Calculated properties

At the r2SCAN meta-GGA level, cubic V$_6$RhAs (space group Pm$\bar{3}$, No. 200) shows a 450 nm reflectance of 62 %, a 550 nm reflectance of 67 %, a 633 nm reflectance of 69 % and a 650 nm reflectance of 71 %.

According to r2SCAN meta-GGA, tetragonal Nb$_5$IrPt$_4$ (space group P4/mmm, No. 123) has a lightness in the CIE L*a*b* color space of 83, a redness (a*) of -1, a b* value of 5 and a C*$_{ab}$ of 5.

At the r2SCAN meta-GGA level, cubic CuZr$_2$Se$_4$ (space group Fd$\bar{3}$m, No. 227) shows an unscreened intraband plasma energy of 2.95 eV, a lowest plasmon energy of 18.24 eV, an opaque-surface solar absorptance α$_{sol}$ of 65 %, a light transmittance τ$_v$ of a 10 nm layer of 41 % and a mean imaginary part of the interband dielectric function from 800 to 2500 nm of 3.4.

At the r2SCAN+rVV10 level, (C6H10N2)(ClO4)2 (space group P-1) shows a calculated band gap of 4.85 eV.

According to r2SCAN meta-GGA, monoclinic Ba$_2$LaTeO$_6$ (space group C2/m, No. 12) has a total spin mag. moment incl. SO coupling of 0.70 μB per formula unit.

According to r2SCAN+U, monoclinic CoPO$_4$·H$_2$O (space group C2/c, No. 15) has an electron DOS effective mass of 13 mₑ, an effective density of states in the conduction band at 300 K of 1.1e+21 cm^-3, a separation between the lowest conduction band and the next one of the same spin of 0.05 eV, an effective mass (holes) of 2.8 mₑ, a m*$_{DOS}$,h of 6.8 mₑ and an effective density of states at the valence band edge at 300 K of 4.5e+20 cm^-3.

According to r2SCAN meta-GGA, monoclinic Ca$_3$Y$_2$TaN$_6$ (space group C2/m, No. 12) has an average net Bader charge per Ca atom of 1.44 e, an average net Bader charge per Y atom of 1.98 e, an average net Bader charge per Ta atom of 2.53 e and an average net Bader charge per N atom of -1.80 e.

According to r2SCAN meta-GGA, rhombohedral K$_3$Zn$_2$F$_8$ (space group R$\bar{3}$m, No. 166) has a magnetisation μ$_{0M}$ of 0.056 T and a DOS spin polarization at E$_F$ of -100 %.

At the r2SCAN meta-GGA level, monoclinic MgPt$_3$Sn$_5$ (space group C2/c, No. 15) shows a density of states at the Fermi energy of 0.33 per eV per atom.

According to r2SCAN meta-GGA, orthorhombic Zr$_5$Ir$_6$In (space group Immm, No. 71) has a C$_{abs}$/V of a small sphere in water (400–700 nm) of 12 μm²/μm³ and a C$_{abs}$/V of a small sphere in water (700–1350 nm) of 4.3 μm²/μm³.

According to r2SCAN meta-GGA, rhombohedral Li$_3$Ag$_3$ZnF$_8$ (space group R$\bar{3}$m, No. 166) has an average net Bader charge per Li atom of 0.92 e, an average net Bader charge per Ag atom of 0.74 e, an average net Bader charge per Zn atom of 1.48 e and an average net Bader charge per F atom of -0.81 e.

At the r2SCAN meta-GGA level, TiCuZn2 (space group F-43m) shows a plasma frequency ω$_p$ of 4.71 eV, a Fermi velocity v$_F$ (rms) of 5.16 ×10⁵ m/s and a ρ·λ of 11.6 ×10⁻¹⁶ Ω m².